We ran HSE on a substitutional cobalt atom in Si (charge 0, spin 1/2, about C3v symmetry, nucleus: Si with 4 Si at 2.35 to 2.36 Å, 5.91 Å from the atom with the most spin, mean of 3 alike) (remark: not fully relaxed; may be spin-contaminated; the isotropic part lacks core polarization) and found that its ²⁹Si HFC Axx (principal value of smallest magnitude) is -11.0 MHz, its ²⁹Si hyperfine parameter A2 (principal values ordered by magnitude) is -11.5 MHz and its ²⁹Si HF tensor principal value Aii (largest in magnitude) is -16.7 MHz.